TiGaTa₂C₄ [#10]; HSE06; theoretical bandgap energy 0.00 eV
Ti₂CoAl₈ [#123], on the lattice of Zr2CoAl8; PBEsol; phonon-limited basal-plane resistivity at 300 K 18.83 micro-ohm cm; phonon-limited electrical resistivity ρc at 300 K 45.25 micro-ohm cm; electron-phonon interaction constant lambda 0.339; electron mean free path λ (300 K) 7.984 nm
Ca₂ZnO₃ [#62]; evGW0@r2SCAN; theoretical direct band gap 5.124 eV
Ca₂OS [#166]; optB88-vdW; bulk modulus K 79 GPa